Computed values

Formula, Space group, Case, Functional, Result
tetragonal ULi4O5, I4/m, -, derived from r²SCAN+U and from harmonic phonons (PBEsol), "volumetric heat capacity at 298 K (PBEsol, harmonic approximation) 3.31 MJ/(m³·K)"
orthorhombic Cr2B3, Cmcm, without spin polarization, r2SCAN meta-GGA, ΔHf -0.33 eV per atom
hexagonal BeReB2, P-6m2, -, r2SCAN meta-GGA, calculated density 10.02 g/cm³; ΔE vs. competing phases 169 meV/atom; E_coh 6.13 eV per atom; electronic DOS g(EF) 0.28 per eV per atom
CsTaMoO6, Cc, -, r2SCAN meta-GGA, calculated density 5.91 g/cm³; ΔE vs. competing phases -33 meV/atom; E_coh 6.09 eV per atom